Calculated properties

With r2SCAN, we obtain for a Ga atom (bonded to 4 O; 3.66 Å from the defect) at interstitial H (charge -1; as H on metal; nearest metals Zn at 1.7 Å, In at 2.0 Å, Zn at 2.1 Å, Ga at 2.7 Å and Ga at 3.4 Å) in amorphous InGaZnO4 cooled from the melt at 270 K/ps (remark: not checked against measurements; a learned potential made the glass; usually not the lowest form at this charge; without the cell's charged background, about 0.2 eV higher per unit of positive charge; with the core hole its sign may differ) an initial-state contribution to the Ga 1s binding energy shift from the average over Ga atoms in the defect-free film of 0.15 eV and a Ga 1s BE shift (initial state only, same atom, defective minus pristine) of 0.00 eV.